{"formula": "gas-phase dissociation GaH(OMe)2⁻ → GaH(OMe) + OCH3⁻", "xc": "ωB97M-V//ωB97X-D3(BJ)", "remark": "not checked against measurements", "dissociation energy at 0 K [eV]": 2.70}